Computed values

1. Li10CuO4(O2)2 [P-4, #81]: r2SCAN density 2.59 g/cm³, energy relative to competing phases 192 meV atom⁻¹, E_coh per atom 3.75 eV atom⁻¹